First-principles data

PBE0-D3(BJ)//ωB97X-D3(BJ) run on the gas-phase ion-pair formation e⁻ + PCl2(NCO) → PCl2⁺ + NCO⁻ + e⁻ (remark: not checked against measurements) finished: reaction threshold energy from thermochemistry at 0 K = 8.81 eV
PBEsol on HSE06 geometries run on diamond cubic Si in Fd-3m, Al on Si's site next to interstitial C, charge 0, spin 1/2, about C2v symmetry, nucleus: Al with 1 C at 1.88 Å and 2 Si at 2.35 Å, part of the defect, 1.88 Å from the atom with the most spin (remark: the isotropic part lacks core polarization) finished: ²⁷Al isotropic hyperfine coupling constant = -19.7 MHz, axial part b of the aluminum-27 hyperfine interaction (A∥ = A_iso + 2b) = 0.67 MHz
HSE06 + Boltzmann transport with a constant mean free path run on SrNi2Ge in P6_3/mmc, crystal structure from r2SCAN (remark: not checked against measurements) finished: three-axis average of the transverse orbital MR at a field-mean free path product of 100 T nm = 0.99 %, three-axis average of the transverse orbital MR at a field-mean free path product of 1000 T nm = 17 %, orbital Δρ∥/ρ0 averaged over three axes at Bℓ = 100 T·nm = 0.44 %, orbital Δρ∥/ρ0 averaged over three axes at Bℓ = 1000 T·nm = 3.8 %
r2SCAN meta-GGA run on Pca2_1 Hf0.5Zr0.5O2:(Gd,Ce) with 6.25% Gd and 3.12% Ce on the cation sublattice and 1.56% charge-compensating V_O on the O sublattice, no applied stress, one quasirandom Zr15Hf14Gd2CeO63 supercell, lowest-energy route found for polarity inversion of 32 f.u., path unconstrained (remark: not checked against measurements) finished: activation barrier for ferroelectric switching = 34.3 meV per formula unit
optB88-vdW//r2SCAN+rVV10 run on amorphous SiO2 surface bearing 4.1 OH groups per nm², reaction O-H* + SiMe2(nOct)(NMe2) → O-SiMe2(nOct)* + HNMe2 (SiMe2(nOct)(NMe2) = (dimethylamino)dimethyl(octyl)silane), simulation cell cross-section 2.90 nm² (remark: not checked against measurements; one patch of a glass that a learned potential made; the slab has a lower form) finished: reaction energy between isolated reactants and isolated products = -1.26 eV, ΔEr for non-interacting reactants going to non-interacting products, with the surface annealed = -1.40 eV
HSE06 on r2SCAN+rVV10 geometries run on La in place of Hf at the 180° domain wall on (100) in polar orthorhombic (Pca21) Hf0.5Zr0.5O2, with the tetragonal pattern reversed and the polar layers in register, cations ordered in planes that alternate along c, charge -1, defect at (0, 0, 0) of the non-polar parent's cell, one defect per 51 Å² of wall, wall moving with oxygen crossing the cation plane (remark: not checked against measurements) finished: energy barrier for moving the defect-free domain wall over the same wall area = 0.106 eV
r2SCAN+rVV10 run on wz-AlN containing Mg and Hf at overall cation-site fractions of 12.5% and 12.5%, with both dopants limited to every other (0001) cation layer, variable-cell relaxation to zero stress, Al36Mg6Hf6N48 supercell finished: average Z*_Born(Al) for directions perpendicular to c = 2.58 e, mean Z*zz of Al (z ∥ c) = 2.71 e, average Z*_Born(Mg) for directions perpendicular to c = 1.86 e, mean Z*zz of Mg (z ∥ c) = 1.93 e, average Z*_Born(Hf) for directions perpendicular to c = 3.58 e, mean Z*zz of Hf (z ∥ c) = 3.93 e
r2SCAN molecular dynamics run on bare W(100) slab, one impact of a neutral 25 eV He atom, incidence: normal, impact parameters: 1.87 Å (first-layer W) and 0.60 Å (W, 1.5 Å deep), slab temperature: 0 K, depth origin: topmost host atom, positive downward (remark: one trajectory, not a mean) finished: projectile's kinetic energy 0.4 fs into the simulation = 24.91 eV, projectile's kinetic energy 2.3 fs into the simulation = 24.73 eV, projectile's kinetic energy 4.1 fs into the simulation = 24.30 eV, projectile's kinetic energy 6.1 fs into the simulation = 23.40 eV, projectile's kinetic energy 8 fs into the simulation = 21.76 eV, projectile's kinetic energy 10.1 fs into the simulation = 17.96 eV